1. C7H5Cl2N3 [P-1, triclinic]: r2SCAN+rVV10 conduction-band density-of-states effective mass 8.6 m_e, NC (300 K) 6.3e+20 cm^-3, energy separation between the two lowest conduction bands 0.01 eV, effective hole mass 4.4 m_e, mh* (DOS) 4.9 m_e, VB effective density of states at room temperature 2.8e+20 cm^-3
2. Mn2PdI6 [P-31m, trigonal]: r2SCAN+U+rVV10 conduction-band density-of-states effective mass 7.5 m_e, NC (300 K) 5.1e+20 cm^-3, energy difference from the first conduction band to the next with the same spin 0.00 eV, effective hole mass 4.0 m_e, mh* (DOS) 6.3 m_e, VB effective density of states at room temperature 4e+20 cm^-3
3. DyCu(TeO3)2Cl [P21/c, monoclinic]: r²SCAN conduction-band density-of-states effective mass 18 m_e, NC (300 K) 1.9e+21 cm^-3, energy difference from the first conduction band to the next with the same spin 0.00 eV, effective hole mass 35 m_e, mh* (DOS) 19 m_e, VB effective density of states at room temperature 2e+21 cm^-3
4. C36H30I2P2Pd [P-1, triclinic]: r2SCAN+rVV10 conduction-band density-of-states effective mass 5.1 m_e, NC (300 K) 2.9e+20 cm^-3, energy separation between the two lowest conduction bands 0.91 eV, mh* (DOS) 13 m_e, VB effective density of states at room temperature 1.2e+21 cm^-3, energy separation ΔE to the next valence band 0.01 eV
5. Rb2CeTe3O12 [R-3m, rhombohedral]: r²SCAN conduction-band density-of-states effective mass 1.6 m_e, NC (300 K) 5.2e+19 cm^-3, energy separation between the two lowest conduction bands 0.16 eV, effective hole mass 2.3 m_e, mh* (DOS) 6.5 m_e, VB effective density of states at room temperature 4.1e+20 cm^-3
6. NaBaScCl6 [P-31c, trigonal]: r2SCAN+rVV10 conduction-band density-of-states effective mass 23 m_e, NC (300 K) 2.7e+21 cm^-3, energy separation between the two lowest conduction bands 0.00 eV, effective hole mass 8.8 m_e, mh* (DOS) 15 m_e, VB effective density of states at room temperature 1.5e+21 cm^-3
7. Cs3Dy3PaS8 [R-3m]: r2SCAN+rVV10 conduction-band density-of-states effective mass 0.58 m_e, NC (300 K) 1.1e+19 cm^-3, energy difference from the first conduction band to the next with the same spin 0.28 eV, mh* (DOS) 15 m_e, VB effective density of states at room temperature 1.5e+21 cm^-3, ΔE to next VB (same spin) 2.18 eV
8. Cu2HgGeSeS3 [Cm]: r²SCAN conduction-band density-of-states effective mass 0.077 m_e, NC (300 K) 5.4e+17 cm^-3, energy separation between the two lowest conduction bands 1.98 eV, effective hole mass 0.83 m_e, mh* (DOS) 1.6 m_e, VB effective density of states at room temperature 5e+19 cm^-3